Within r²SCAN+rVV10, PdCa2H4 [I4/mmm] is found to have a majority-minus-minority spin polarisation of the current of 0.0 %, an rms group velocity of electrons at the Fermi energy of 3.91 10⁵ m/s, a smallest principal value of the plasma frequency tensor of 1.68 eV, a ρλ of 20.3 10⁻¹⁶ Ω m², a best-axis ρλ product of 16.1 10⁻¹⁶ Ω m² and a ρλ figure of merit along the least favorable axis of 42.3 10⁻¹⁶ Ω m².